Relaxed structures from a DFT study of O on C's site near the interface of SiO2 on the polar faces of 4H-SiC

They can include metastable forms and reference structures, such as a clean host or a free molecule. Learned potentials proposed many of the starting structures, and made any amorphous part.

A periodic cell (C90H8O64Si120), relaxed in r2SCAN:
282
Lattice="11.0972 0 0 -0.4268 11.089 0 -0.8096 0.6209 25.9901" pbc="T T T"
C 4.082 4.573 0.397
C 4.937 1.604 0.615
C 0.919 5.243 0.57
C 7.936 1.019 0.734
C 1.876 2.35 0.731
C 6.151 6.841 0.698
C 3.147 7.537 0.659
C 8.271 9.009 0.702
C 10.84 0.096 0.756
C 9.972 3.03 0.756
C 7.005 3.889 0.801
C 9.181 6.054 0.818
C 0.184 8.274 0.8
C 5.288 9.778 0.778
C 2.316 10.527 0.755
Si 2.704 5.698 0.939
Si 3.628 2.856 1.187
Si 6.583 2.166 1.35
Si 0.572 3.546 1.326
Si 5.692 5.127 1.303
Si 4.866 8.047 1.344
Si 7.02 10.3 1.268
Si 4.032 11.021 1.35
Si 1.453 0.634 1.371
Si 8.719 4.311 1.39
Si -0.194 6.556 1.409
Si 7.851 7.305 1.357
Si 1.894 8.783 1.357
Si 9.981 9.482 1.375
Si 9.614 1.347 1.481
O 2.567 5.264 2.556
C 3.626 2.849 3.129
C 6.584 2.174 3.236
C 0.57 3.566 3.219
C 5.604 5.163 3.213
C 7.896 7.317 3.237
C 4.897 8.109 3.227
C 1.93 8.838 3.239
C 7.037 10.319 3.188
C 4.048 11.048 3.232
C 1.464 0.663 3.251
C 9.586 1.38 3.318
C 8.718 4.376 3.261
C -0.089 6.554 3.28
C 10.01 9.513 3.257
Si 2.304 4.026 3.685
Si 3.186 1.162 3.847
Si 5.283 3.408 3.84
Si 6.61 8.583 3.842
Si 6.177 0.446 3.859
Si 0.19 1.877 3.905
Si 8.294 2.644 3.885
Si 10.458 4.853 3.878
Si 7.389 5.612 3.856
Si 9.638 7.784 3.882
Si 3.628 9.34 3.868
Si 0.624 10.028 3.882
Si 8.727 10.746 3.894
Si 4.331 6.481 3.957
Si 1.676 7.129 3.968
C 2.353 4.179 5.639
C 5.316 3.406 5.742
C 7.442 5.611 5.748
C 6.602 8.587 5.744
C 6.176 0.436 5.755
C 3.187 1.193 5.752
C 0.206 1.916 5.781
C 8.302 2.647 5.766
C 10.448 4.872 5.76
C 4.485 6.386 5.822
C 1.489 7.121 5.83
C 9.597 7.816 5.768
C 3.617 9.326 5.77
C 0.629 10.05 5.778
C 8.733 10.769 5.777
Si 1.485 0.69 6.402
Si 9.585 1.412 6.384
Si 6.59 2.159 6.377
Si 3.614 2.925 6.358
Si 0.649 3.657 6.35
Si 8.734 4.379 6.369
Si 5.742 5.131 6.387
Si 2.772 5.879 6.398
Si -0.214 6.598 6.393
Si 7.873 7.343 6.364
Si 4.904 8.106 6.41
Si 1.915 8.836 6.424
Si 10.019 9.545 6.4
Si 7.025 10.298 6.4
Si 4.044 11.05 6.396
C 0.659 3.651 8.241
C 8.739 4.377 8.25
C 7.87 7.351 8.244
C 1.486 0.692 8.294
C 9.585 1.411 8.258
C 6.589 2.149 8.263
C 3.614 2.914 8.27
C 5.739 5.127 8.267
C 2.765 5.855 8.296
C -0.211 6.597 8.266
C 4.897 8.096 8.296
C 1.917 8.827 8.306
C 10.019 9.552 8.287
C 7.023 10.302 8.294
C 4.042 11.046 8.294
Si 10.051 3.128 8.847
Si 9.167 6.132 8.841
Si 7.883 0.939 8.922
Si 4.887 1.679 8.937
Si 1.917 2.424 8.922
Si 7.004 3.876 8.851
Si 4.041 4.627 8.929
Si 1.059 5.364 8.921
Si 6.173 6.852 8.905
Si 3.196 7.587 8.933
Si 0.204 8.32 8.915
Si 8.304 9.065 8.912
Si 5.318 9.813 8.941
Si 2.34 10.55 8.932
Si -0.656 11.285 8.913
C 10.062 3.115 10.713
C 6.996 3.865 10.702
C 9.166 6.136 10.691
C 7.887 0.941 10.835
C 1.915 2.429 10.833
C 4.046 4.626 10.837
C 1.058 5.36 10.832
C 6.174 6.848 10.802
C 3.2 7.585 10.838
C 0.2 8.313 10.806
C 8.303 9.063 10.809
C 5.317 9.807 10.844
C 2.335 10.546 10.818
C -0.66 11.292 10.807
C 4.886 1.672 10.872
Si 8.742 4.371 11.118
Si 1.479 0.696 11.422
Si 5.78 5.109 11.406
Si -0.251 6.578 11.413
Si 7.889 7.317 11.407
Si 1.904 8.818 11.434
Si 10.02 9.561 11.412
Si 9.596 1.444 11.462
Si 6.614 2.181 11.463
Si 3.608 2.919 11.51
Si 0.612 3.639 11.467
Si 2.772 5.861 11.469
Si 4.909 8.079 11.48
Si 7.029 10.299 11.457
Si 4.028 11.02 11.493
C 8.749 4.352 12.843
C 1.483 0.694 13.281
C 5.824 5.095 13.288
C -0.277 6.549 13.316
C 7.909 7.287 13.304
C 1.885 8.813 13.309
C 10.023 9.575 13.282
C 7.03 10.295 13.346
C 9.592 1.468 13.446
C 6.627 2.19 13.398
C 0.573 3.64 13.422
C 2.791 5.874 13.376
C 4.927 8.07 13.425
C 4.026 10.997 13.414
C 3.59 2.935 13.474
Si 7.645 5.453 13.818
Si 8.363 2.893 13.9
Si 10.204 4.808 13.871
Si 4.562 6.312 13.943
Si 1.428 7.089 13.914
Si 9.605 7.831 13.867
Si 0.625 10.061 13.902
Si 6.175 0.441 13.978
Si 3.17 1.162 13.979
Si 0.233 1.889 14.01
Si 5.354 3.425 13.978
Si 6.67 8.542 13.984
Si 3.563 9.231 14.048
Si 8.737 10.793 13.95
Si 2.255 4.208 14.054
C 8.727 4.421 15.168
H 1.267 7.163 15.361
O 9.549 7.964 15.499
O 0.678 10.226 15.55
O 6.053 0.439 15.594
O 2.965 1.042 15.613
O 5.514 3.63 15.613
O 4.796 6.171 15.574
O 6.998 8.579 15.619
O 8.743 10.536 15.585
O 0.438 1.674 15.673
O 2.001 4.486 15.671
O 3.332 8.95 15.665
Si 1.539 0.557 16.241
Si 8.497 9.023 16.153
H 8.706 4.462 16.255
Si 5.189 4.918 16.541
H 10.404 1.753 17.096
Si 2.402 5.133 17.11
O 2.444 6.749 17.111
Si 3.089 8.243 17.12
Si 6.227 0.74 17.156
O 7.448 1.784 17.316
O 3.883 4.572 17.429
O 6.28 5.279 17.672
O 8.769 8.962 17.721
O 4.891 1.432 17.775
O 4.556 8.166 17.782
O 1.229 11.504 17.843
O 6.102 10.394 17.862
O 10.016 1.519 17.952
O 2.105 9.105 18.076
O 1.494 4.567 18.325
Si 8.608 2.143 18.385
O 8.726 3.764 18.523
Si 5.592 9.056 18.629
O 8.958 6.471 18.7
Si 8.403 7.978 18.947
Si 1.485 10.32 18.95
O 6.79 8.058 19.052
Si 4.562 2.203 19.167
O 2.999 2.593 19.284
Si 5.889 5.03 19.268
O 5.497 3.472 19.425
Si 8.709 5.067 19.488
Si 1.879 3.689 19.646
H 4.838 5.922 19.747
O 0.073 9.998 19.657
O 8.16 1.429 19.77
O 4.852 9.55 19.962
O 7.237 5.224 20.146
O 0.528 2.974 20.186
O 2.506 10.661 20.182
O 4.964 1.157 20.326
O 9.063 8.564 20.288
O 9.809 4.853 20.645
Si 4.061 10.747 20.677
Si -0.994 9.674 20.826
O 2.421 4.65 20.864
Si 8.673 1.142 21.27
Si -0.514 3.578 21.287
O 9.263 10.969 21.309
O 9.522 2.455 21.72
O 1.017 6.674 21.77
O -0.222 9.015 22.093
O 7.358 0.891 22.2
Si 1.643 5.229 22.168
O 4.534 10.609 22.222
O 0.412 4.187 22.493
Si 0.151 7.607 22.77
Si 5.633 11.479 23.055
O 9.879 6.797 23.159
O 2.558 5.49 23.477
O 5.221 1.526 23.797
O 4.138 3.65 24.143
O 8.7 4.444 24.066
O 1.092 7.844 24.084
O 9.705 2.018 24.311
O 5.122 5.967 24.268
O 3.899 8.119 24.287
O 6.658 8.236 24.273
O 2.338 10.049 24.341
O 8.71 10.351 24.335
O 6.167 10.638 24.314
O -0.012 11.258 24.328
O 2.638 1.532 24.352
Si 9.478 5.858 24.409
Si 3.732 5.128 24.538
Si 4.089 2.168 24.718
Si 5.313 7.486 24.817
Si 2.404 8.499 24.784
Si 7.315 9.648 24.84
Si 1.489 11.287 24.902
Si 9.615 11.62 24.883
Si 8.727 3.11 25.025
O -0.206 5.564 25.173
O 7.38 2.133 25.323
O 8.52 6.771 25.354
H 0.984 2.972 25.625
H 6.217 4.519 25.695
H -0.632 8.868 25.694
H 4.452 10.411 25.675

A periodic cell (C90H8O64Si120, charge +1, net moment 1 μB), relaxed in r2SCAN:
282
Lattice="11.0972 0 0 -0.4268 11.089 0 -0.8096 0.6209 25.9901" pbc="T T T"
C 4.098 4.594 0.451
C 4.949 1.61 0.629
C 3.178 7.582 0.64
C 7.975 1.023 0.722
C 1.899 2.363 0.74
C 0.996 5.285 0.742
C 6.174 6.841 0.683
C 8.286 9.011 0.69
C 10.861 0.097 0.752
C 10.028 3.037 0.777
C 7.056 3.868 0.76
C 9.205 6.052 0.813
C 0.191 8.275 0.799
C 5.311 9.793 0.77
C 2.327 10.537 0.755
Si 2.811 5.793 1.044
Si 3.645 2.862 1.202
Si 6.611 2.155 1.332
Si 5.766 5.107 1.263
Si 7.867 7.308 1.341
Si 4.894 8.064 1.311
Si 1.896 8.8 1.342
Si 7.042 10.304 1.255
Si 1.466 0.643 1.367
Si 0.616 3.557 1.362
Si 8.756 4.304 1.381
Si -0.209 6.579 1.439
Si 9.987 9.489 1.369
Si 4.043 11.021 1.351
Si 9.644 1.35 1.484
O 3.004 5.579 2.914
C 3.637 2.875 3.139
C 1.468 0.68 3.248
C 6.604 2.139 3.221
C 0.644 3.637 3.242
C 5.741 5.092 3.172
C 7.862 7.315 3.224
C 4.846 8.041 3.195
C 1.892 8.833 3.23
C 7.028 10.3 3.18
C 4.038 11.021 3.232
C 9.61 1.391 3.32
C 8.747 4.352 3.254
C -0.241 6.58 3.291
C 9.993 9.523 3.252
Si 5.325 3.367 3.832
Si 2.362 4.055 3.801
Si 7.45 5.589 3.849
Si 4.506 6.322 3.808
Si 6.582 8.56 3.832
Si 6.172 0.42 3.856
Si 3.188 1.159 3.851
Si 0.217 1.903 3.916
Si 8.304 2.629 3.885
Si 10.448 4.854 3.896
Si 9.558 7.816 3.893
Si 3.595 9.302 3.867
Si 0.601 10.049 3.883
Si 8.721 10.751 3.895
Si 1.347 7.23 3.99
C 6.163 0.419 5.747
C 5.312 3.379 5.729
C 2.345 4.153 5.69
C 7.431 5.599 5.737
C 4.425 6.338 5.688
C 6.573 8.567 5.727
C 3.178 1.181 5.751
C 0.197 1.912 5.785
C 8.293 2.636 5.763
C 10.435 4.864 5.768
C 1.45 7.115 5.824
C 9.565 7.817 5.771
C 3.591 9.309 5.757
C 0.609 10.049 5.775
C 8.715 10.761 5.773
Si 1.474 0.685 6.41
Si 9.573 1.402 6.388
Si 6.584 2.138 6.378
Si 3.614 2.9 6.38
Si 0.629 3.643 6.375
Si 8.718 4.365 6.376
Si 5.721 5.106 6.356
Si 2.74 5.864 6.383
Si -0.255 6.592 6.41
Si 7.847 7.332 6.369
Si 4.868 8.076 6.366
Si 1.89 8.836 6.429
Si 9.998 9.542 6.408
Si 7.006 10.282 6.397
Si 4.031 11.034 6.393
C 0.641 3.642 8.25
C 8.721 4.367 8.247
C 5.714 5.121 8.234
C 7.849 7.34 8.24
C 1.471 0.684 8.293
C 9.57 1.401 8.256
C 6.574 2.135 8.256
C 3.604 2.898 8.275
C 2.749 5.852 8.274
C -0.232 6.591 8.27
C 4.873 8.067 8.257
C 1.897 8.818 8.301
C 10.001 9.546 8.286
C 7.005 10.287 8.284
C 4.026 11.03 8.285
Si 6.983 3.866 8.841
Si 9.145 6.122 8.846
Si 7.867 0.926 8.921
Si 4.875 1.662 8.942
Si 1.902 2.413 8.929
Si 10.032 3.117 8.854
Si 4.024 4.619 8.922
Si 1.042 5.357 8.922
Si 6.152 6.84 8.894
Si 3.178 7.577 8.927
Si 0.185 8.314 8.92
Si 8.286 9.055 8.913
Si 5.299 9.792 8.925
Si 2.324 10.541 8.933
Si -0.672 11.277 8.918
C 10.044 3.106 10.713
C 6.975 3.858 10.689
C 9.149 6.128 10.688
C 7.87 0.932 10.828
C 1.899 2.421 10.832
C 4.029 4.619 10.825
C 1.043 5.353 10.826
C 6.155 6.839 10.788
C 3.183 7.577 10.827
C 0.183 8.306 10.803
C 8.286 9.054 10.804
C 5.3 9.792 10.827
C 2.319 10.537 10.814
C -0.676 11.284 10.806
C 4.871 1.661 10.867
Si 8.722 4.363 11.117
Si 1.463 0.687 11.423
Si 5.762 5.101 11.401
Si -0.268 6.571 11.414
Si 7.87 7.309 11.405
Si 1.887 8.81 11.434
Si 10.003 9.553 11.413
Si 9.579 1.436 11.465
Si 6.597 2.173 11.46
Si 3.592 2.911 11.509
Si 0.595 3.632 11.469
Si 2.756 5.853 11.467
Si 4.892 8.069 11.476
Si 7.011 10.288 11.452
Si 4.014 11.008 11.49
C 8.73 4.345 12.839
C 1.468 0.687 13.277
C 5.806 5.088 13.278
C -0.294 6.542 13.313
C 7.891 7.279 13.298
C 1.87 8.805 13.305
C 10.007 9.568 13.279
C 7.012 10.288 13.338
C 9.576 1.461 13.441
C 6.611 2.184 13.39
C 0.556 3.634 13.419
C 2.775 5.867 13.37
C 4.911 8.062 13.415
C 4.012 10.989 13.408
C 3.575 2.929 13.467
Si 7.627 5.445 13.814
Si 8.346 2.886 13.898
Si 10.186 4.801 13.868
Si 4.546 6.306 13.938
Si 1.412 7.081 13.913
Si 9.586 7.824 13.866
Si 0.61 10.054 13.902
Si 8.72 10.787 13.947
Si 6.161 0.435 13.976
Si 3.156 1.155 13.974
Si 0.218 1.882 14.008
Si 5.339 3.42 13.974
Si 6.653 8.536 13.981
Si 3.549 9.223 14.045
Si 2.239 4.203 14.054
C 8.709 4.415 15.164
H 1.253 7.155 15.359
O 9.529 7.958 15.496
O 0.666 10.222 15.547
O 6.049 0.439 15.59
O 2.954 1.037 15.605
O 5.503 3.628 15.605
O 4.786 6.167 15.566
O 6.98 8.575 15.613
O 8.725 10.532 15.579
O 0.426 1.67 15.668
O 1.988 4.484 15.669
O 3.322 8.945 15.66
Si 1.529 0.555 16.237
Si 8.479 9.021 16.151
H 8.688 4.456 16.25
Si 5.18 4.916 16.536
H 10.4 1.753 17.101
Si 2.392 5.133 17.109
O 2.435 6.75 17.107
Si 3.079 8.243 17.121
Si 6.221 0.745 17.154
O 7.445 1.786 17.317
O 3.873 4.57 17.422
O 6.273 5.281 17.663
O 8.753 8.969 17.718
O 4.884 1.445 17.762
O 4.546 8.171 17.784
O 1.224 11.511 17.837
O 6.087 10.4 17.866
O 10.012 1.525 17.958
O 2.097 9.11 18.073
O 1.49 4.571 18.329
Si 8.604 2.154 18.384
O 8.726 3.776 18.517
Si 5.58 9.061 18.634
O 8.954 6.485 18.702
Si 8.391 7.988 18.948
Si 1.48 10.328 18.944
O 6.779 8.062 19.054
Si 4.557 2.211 19.157
O 2.991 2.589 19.281
Si 5.884 5.038 19.261
O 5.487 3.483 19.422
Si 8.704 5.078 19.483
Si 1.879 3.689 19.647
O 0.064 10.011 19.647
H 4.835 5.935 19.737
O 8.157 1.454 19.777
O 4.846 9.551 19.974
O 7.232 5.229 20.14
O 0.527 2.987 20.202
O 2.5 10.67 20.179
O 4.968 1.163 20.312
O 9.047 8.586 20.287
O 9.805 4.87 20.644
Si 4.056 10.759 20.669
Si -1.003 9.693 20.814
O 2.438 4.644 20.867
Si 8.674 1.165 21.272
Si -0.518 3.601 21.291
O 9.265 10.991 21.314
O 9.518 2.478 21.736
O 1.069 6.703 21.747
O -0.222 9.03 22.078
O 7.361 0.914 22.212
Si 1.657 5.244 22.156
O 4.522 10.643 22.223
O 0.412 4.225 22.495
Si 0.205 7.638 22.743
Si 5.634 11.493 23.053
O 9.985 6.79 23.203
O 2.553 5.502 23.488
O 5.241 1.533 23.838
O 1.148 7.903 24.049
O 8.858 4.457 24.106
O 4.135 3.667 24.185
O 9.793 2.022 24.315
O 5.12 5.965 24.285
O 3.945 8.144 24.275
O 6.702 8.221 24.269
O 8.724 10.36 24.327
O 6.169 10.623 24.298
O 0.014 11.21 24.33
O 2.631 1.562 24.363
O 2.412 10.092 24.355
Si 9.615 5.874 24.469
Si 3.719 5.147 24.55
Si 4.091 2.177 24.73
Si 5.346 7.489 24.8
Si 2.451 8.533 24.756
Si 7.332 9.652 24.822
Si 1.511 11.298 24.899
Si 9.647 11.61 24.874
Si 8.818 3.109 25.034
O 7.467 2.124 25.317
O -0.065 5.667 25.296
O 8.58 6.764 25.358
H 1.001 2.993 25.635
H 6.283 4.476 25.656
H -0.64 8.847 25.694
H 4.471 10.428 25.667

A periodic cell (C90H8O64Si120, charge +1, net moment 1 μB), relaxed in r2SCAN:
282
Lattice="11.0972 0 0 -0.4268 11.089 0 -0.8096 0.6209 25.9901" pbc="T T T"
Si 0.604 3.622 0.449
C 1.926 2.305 0.532
C 4.066 4.58 0.529
C 4.939 1.569 0.637
C 9.967 2.976 0.643
C 10.853 0.048 0.724
C 7.932 0.966 0.742
C 6.167 6.806 0.719
C 3.106 7.47 0.745
C 8.273 8.978 0.696
C 7.043 3.838 0.791
C 9.238 5.992 0.805
C 5.277 9.736 0.779
C 2.307 10.489 0.751
C 0.195 8.158 0.855
Si 3.626 2.838 1.191
Si 1.455 0.643 1.305
Si 5.767 5.083 1.31
Si 2.779 5.688 1.335
Si 7.879 7.275 1.348
Si 4.865 8.009 1.347
Si 7.016 10.264 1.271
Si 9.641 1.329 1.43
Si 6.594 2.127 1.357
Si 8.769 4.265 1.367
Si 1.875 8.763 1.39
Si 9.984 9.44 1.372
Si 4.023 10.987 1.354
Si -0.205 6.465 1.59
C 1.018 4.922 1.668
C 3.642 2.901 3.141
C 0.781 4.055 3.126
O 3.195 5.612 3.116
C 1.474 0.758 3.192
C 6.612 2.155 3.239
C 5.804 5.103 3.213
C 7.853 7.346 3.237
C 4.852 8.06 3.231
C 7.031 10.326 3.188
C 4.036 11.033 3.236
C 9.628 1.458 3.271
C 8.794 4.377 3.252
C 1.876 8.886 3.265
C 9.984 9.581 3.253
C -0.346 6.7 3.396
Si 3.196 1.195 3.841
Si 0.247 2.039 3.779
Si 5.346 3.385 3.848
Si 6.585 8.593 3.846
Si 6.173 0.441 3.864
Si 8.32 2.671 3.878
Si 2.447 4.141 3.868
Si 10.455 4.967 3.944
Si 7.496 5.61 3.864
Si 4.607 6.348 3.88
Si 9.51 7.907 3.94
Si 3.59 9.324 3.89
Si 0.59 10.121 3.877
Si 8.734 10.816 3.881
Si 1.293 7.285 4.006
C 3.195 1.22 5.745
C 0.225 2.007 5.701
C 5.329 3.414 5.745
C 2.384 4.191 5.733
C 4.464 6.379 5.734
C 6.589 8.608 5.743
C 6.174 0.453 5.754
C 8.307 2.682 5.759
C 10.45 4.913 5.803
C 7.459 5.638 5.755
C 1.466 7.156 5.838
C 9.562 7.884 5.812
C 3.603 9.343 5.776
C 0.615 10.108 5.772
C 8.731 10.823 5.764
Si 1.485 0.749 6.381
Si 9.601 1.465 6.36
Si 6.603 2.172 6.384
Si 3.639 2.932 6.404
Si 0.654 3.7 6.382
Si 8.736 4.404 6.395
Si 5.75 5.14 6.382
Si 2.766 5.912 6.406
Si -0.245 6.649 6.429
Si 7.859 7.376 6.396
Si 4.889 8.12 6.393
Si 1.898 8.883 6.435
Si 10.007 9.604 6.42
Si 7.026 10.327 6.401
Si 4.043 11.071 6.401
C 9.6 1.45 8.24
C 1.482 0.737 8.278
C 6.595 2.173 8.263
C 3.626 2.934 8.293
C 0.662 3.684 8.257
C 8.739 4.405 8.264
C 5.736 5.157 8.256
C 2.768 5.896 8.293
C -0.218 6.636 8.286
C 7.862 7.379 8.262
C 4.892 8.111 8.278
C 1.909 8.863 8.308
C 10.017 9.596 8.297
C 7.026 10.329 8.29
C 4.042 11.072 8.293
Si -0.227 0.236 8.919
Si 7.893 0.968 8.92
Si 1.92 2.455 8.938
Si 10.053 3.158 8.862
Si 7.003 3.901 8.858
Si 4.043 4.657 8.937
Si 1.059 5.4 8.933
Si 9.16 6.161 8.861
Si 6.168 6.878 8.915
Si 3.193 7.623 8.94
Si 0.199 8.36 8.931
Si 8.303 9.097 8.924
Si 5.318 9.835 8.937
Si 2.336 10.587 8.932
Si 4.897 1.699 8.955
C 10.063 3.142 10.722
C 6.994 3.892 10.705
C 9.165 6.163 10.702
C 7.893 0.969 10.832
C 1.918 2.457 10.841
C 4.046 4.655 10.839
C 1.06 5.39 10.837
C 6.171 6.874 10.805
C 3.199 7.616 10.839
C 0.199 8.345 10.813
C 8.304 9.09 10.813
C 5.318 9.83 10.838
C 2.333 10.578 10.816
C -0.657 11.325 10.81
C 4.892 1.696 10.878
Si 8.741 4.397 11.129
Si 1.48 0.725 11.433
Si 5.78 5.136 11.415
Si -0.251 6.607 11.423
Si 7.888 7.344 11.416
Si 1.903 8.849 11.441
Si 10.02 9.593 11.421
Si 9.599 1.472 11.475
Si 6.618 2.206 11.471
Si 3.611 2.944 11.52
Si 0.614 3.667 11.479
Si 2.773 5.89 11.479
Si 4.909 8.106 11.488
Si 7.031 10.325 11.459
Si 4.029 11.045 11.497
C 8.749 4.376 12.851
C 1.486 0.719 13.287
C 5.825 5.118 13.291
C -0.276 6.575 13.321
C 7.909 7.311 13.308
C 1.888 8.839 13.313
C 10.024 9.602 13.287
C 7.032 10.319 13.345
C 6.63 2.213 13.402
C 0.575 3.666 13.43
C 2.794 5.9 13.382
C 4.929 8.095 13.427
C 4.026 11.02 13.415
C 9.595 1.493 13.454
C 3.593 2.958 13.479
Si 7.646 5.477 13.826
Si 8.365 2.918 13.911
Si 10.205 4.833 13.88
Si 1.43 7.115 13.921
Si 9.606 7.857 13.872
Si 0.626 10.086 13.909
Si 6.177 0.462 13.98
Si 3.172 1.185 13.99
Si 0.237 1.913 14.022
Si 5.358 3.449 13.985
Si 4.566 6.337 13.95
Si 6.673 8.567 13.99
Si 8.738 10.817 13.96
Si 2.259 4.233 14.062
Si 3.566 9.255 14.056
C 8.727 4.447 15.176
H 1.268 7.19 15.367
O 9.552 7.986 15.501
O 6.055 0.442 15.593
O 2.966 1.058 15.622
O 5.524 3.653 15.616
O 4.81 6.195 15.578
O 7.001 8.599 15.621
O 0.678 10.245 15.554
O 8.742 10.555 15.592
O 0.444 1.694 15.683
O 2.012 4.504 15.677
O 3.34 8.97 15.671
Si 8.499 9.042 16.163
Si 1.54 0.572 16.255
H 8.706 4.488 16.262
Si 5.204 4.942 16.546
H 10.427 1.765 17.119
Si 2.417 5.153 17.116
O 2.451 6.767 17.106
Si 3.098 8.259 17.127
Si 6.242 0.732 17.156
O 7.463 1.776 17.308
O 3.899 4.596 17.433
O 6.299 5.299 17.675
O 8.776 8.966 17.729
O 4.908 1.419 17.78
O 4.562 8.175 17.793
O 6.123 10.386 17.857
O 1.217 11.507 17.857
O 10.027 1.503 17.961
O 2.112 9.116 18.082
O 1.518 4.587 18.335
Si 8.616 2.124 18.386
O 8.73 3.745 18.527
Si 5.608 9.058 18.636
O 8.971 6.46 18.685
Si 8.414 7.965 18.945
Si 1.49 10.324 18.963
O 6.802 8.052 19.057
Si 4.592 2.204 19.166
O 3.03 2.597 19.268
Si 5.913 5.034 19.27
O 5.532 3.472 19.411
Si 8.727 5.058 19.478
Si 1.912 3.687 19.639
O 0.101 9.975 19.705
O 8.165 1.389 19.763
H 4.859 5.916 19.76
O 4.88 9.564 19.973
O 7.262 5.225 20.15
O 0.56 2.954 20.152
O 2.523 10.676 20.182
O 4.988 1.168 20.337
O 9.079 8.533 20.293
O 9.839 4.836 20.625
Si 4.075 10.759 20.675
O 2.455 4.63 20.876
Si -0.983 9.635 20.853
Si -0.488 3.549 21.245
Si 8.69 1.113 21.259
O 9.273 10.933 21.332
O 9.547 2.429 21.685
O 1.034 6.647 21.782
O -0.251 8.951 22.142
O 7.38 0.877 22.209
Si 1.654 5.196 22.17
O 4.524 10.622 22.233
O 0.435 4.137 22.462
Si 0.124 7.528 22.786
Si 5.642 11.481 23.047
O 9.88 6.666 23.147
O 2.527 5.475 23.514
O 5.263 1.569 23.777
O 8.503 4.362 24.002
O 4.011 3.621 24.244
O 1.011 7.703 24.161
O 2.713 1.38 24.324
O 9.607 1.942 24.264
Si 9.455 5.677 24.342
O 5.094 5.894 24.338
O 6.642 8.175 24.3
O 8.711 10.278 24.327
O 6.154 10.6 24.299
O -0.013 11.255 24.305
O 3.845 8.016 24.359
O 2.258 9.898 24.375
Si 3.665 5.12 24.606
Si 4.102 2.114 24.729
Si 5.296 7.428 24.844
Si 2.332 8.358 24.84
Si 7.301 9.607 24.829
Si 9.599 11.569 24.846
Si 8.592 3.022 24.946
Si 1.484 11.194 24.892
O -0.277 5.076 25.015
O 7.29 2.046 25.318
O 8.655 6.686 25.358
H 1.305 2.696 25.463
H 6.257 4.462 25.686
H 4.44 10.364 25.675
H -0.638 8.707 25.751
